With PBEsol ΔSCF on r2SCAN+rVV10 geometries, we obtain for a C atom (in C2H5; bonded to 3 H and C) of reacted GaEt3 (split into C4H10Ga (on Al) and C2H5 (on Al)) on pristine Al(111) (coverage 0.91 × 10¹⁴ cm⁻²) (remark: not checked against measurements; other products may be lower) a core-level C 1s binding-energy shift (relative to C bonded to 3 H and C in gaseous GaEt3, after adding the adsorbate-free surface's work function) of -1.79 eV.
With PBEsol on HSE06 geometries, we obtain for Au on the Al site (Au(Al)) in sapphire (Al₂O₃) (charge +1, spin 1/2, about C1 symmetry, nucleus: O with 3 Al at 1.82 to 1.95 Å and 1 Au at 2.10 Å, 2.1 Å from the atom with the most spin) an isotropic ¹⁷O hyperfine coupling a of -67.5 MHz, an axial ¹⁷O hyperfine coupling b (A∥ = a + 2b) of -34.4 MHz, a quadrupole coupling eQVzz/h of ¹⁷O of -3.92 MHz and a net spin on the atom (in its Voronoi cell) of 0.204 electrons.
With HSE, we obtain for migration of the La interstitial in anatase TiO₂ (path: the lowest for long-range travel within one plane, charge +3) (remark: not checked against measurements) a migration barrier of 1.55 eV.
Calculations on an In atom (bonded to 6 O at 2.10 to 2.35 Å) in amorphous In-Zn oxide (In:Zn = 1:1) (defect-free, quenched sample 6) with r²SCAN (remark: such values missed their lab check, which had only other elements; a learned potential made the glass) yield a quadrupole coupling C_Q of ¹¹⁵In of 242 MHz and a field-gradient asymmetry η of 0.30.
With LAK on r2SCAN geometries, we obtain for an O atom (bonded to 2 In and 1 Zn; 2.89 Å from the defect) at an O vacancy with one H 2.7 Å away (charge -1; as H on metal; the missing O was bonded to 1 In, 1 Ga and 1 Zn; the metals nearest to the vacant site are Ga at 1.6 Å, Zn at 1.7 Å, In at 2.3 Å, Zn at 3.2 Å and Zn at 3.7 Å) in a-In–Ga–Zn–O with cation ratio In:Ga:Zn = 5:1:6 (remark: such values missed their lab check; a learned potential made the glass; it may ionize in a larger cell; metals trap two of the electrons, and in HSE06 such forms are almost never as stable as charge +1) a quadrupole coupling C_Q of ¹⁷O of 4.55 MHz.
Calculations on the band of the Ga-O stretch of O bonded to Ga and Mo (one mode per cell) at the reacting site after the step MoO2Cl2 → MoO2Cl* + Cl* on bare (010) surface of β-Ga₂O₃ (1.4 nm² surface cell) with GGA-PBEsol (remark: such values missed their lab check in r2SCAN+rVV10; other bonds also changed, which the equation doesn't show; the product may have lower forms) yield a harmonic wavenumber of 479 cm-1.
Calculations on Pt on the Si site (Pt(Si)) in β-SiC (global-minimum configuration found for each charge state) with HSE (remark: the spin is unsure; not checked against measurements) yield a relaxation volume (charge -1, Fermi level at the valence band top) of 7.4 Å³, a relaxation volume (charge -1, Fermi level at the conduction band bottom) of 7.8 Å³, a slope of the formation energy with tensile biaxial strain in the (001) plane (charge -1, Fermi level at the valence band top) of -142 meV/% and a slope of the formation energy with tensile strain under uniaxial stress along [110] (charge -1, Fermi level at the valence band top) of -75 meV/%.
With rev-vdW-DF2, we obtain for atomic H coadsorbed with a pre-existing O adlayer (22.3 atoms nm⁻²) on Al-terminated RuAl(100) (supercell area of 1.07 nm²) (remark: the surface itself rearranges; may include a further rebuilding of the surface) a net Bader charge on the adsorbate of -0.18 e, a work function change on adsorption of 0.01 eV and a highest harmonic wavenumber of the adsorbate of 1895 cm-1.
Calculations on an O atom (bonded to 2 Ga and 1 Zn; 3.63 Å from the defect) at an O vacancy holding one H (charge -1; as H on metal; the missing O was bonded to 2 Ga and 1 Zn; nearest metals Ga at 1.5 Å, Ga at 1.6 Å, Zn at 2.0 Å, Ga at 3.5 Å and Zn at 3.5 Å) in amorphous In-Ga-Zn oxide (In:Ga:Zn = 1:3:2) with r²SCAN (remark: not checked against measurements; a learned potential made the glass; metals trap two of the electrons, and in HSE06 such forms are almost never as stable as charge +1; without the cell's charged background, about 0.2 eV higher per unit of positive charge; with the core hole its sign may differ) yield an initial-state O 1s binding-energy shift (relative to its element's mean in the defect-free film) of -0.08 eV and an initial-state O 1s binding-energy shift (relative to the same atom without the defect) of -0.03 eV.
Calculations on Fe on Zr's site in ZrC [Fm-3m] with r²SCAN (remark: not checked against measurements) yield a solution energy (against bulk Fe and bulk Zr) of 5.23 eV.
Calculations on a-InGaZnO (In:Ga:Zn = 4:1:1) with one O atom replaced by F (O site originally coordinated by Zn (1.96 Å) and three In (2.09, 2.14 and 2.20 Å)) with HSE06 (relaxed in HSE06) (remark: a learned potential made the glass; not checked against measurements; one site in one model) yield a Fermi level, counted upwards from the conduction band minimum, at which the ion takes two electrons and parts into a neutral O vacancy and a distant ion (charge +1) of 0.81 eV.
Calculations on the ligand transfer F* + SiBr4 → Br* + SiFBr3, which hands Br to a top Li atom (originally bonded to 5 F) on LiF(100) slab (1.18 nm² supercell) with HSE06-D3(BJ)//r2SCAN+rVV10 (remark: not checked against measurements) yield an adsorption energy before reaction (negative if bound) of -0.79 eV, a reaction energy (from the separated reactants to the separated products) of -0.34 eV, a reaction energy (from the separated reactants to the adsorbed products, before desorption) of -1.11 eV and a desorption energy of the gaseous product of 0.77 eV.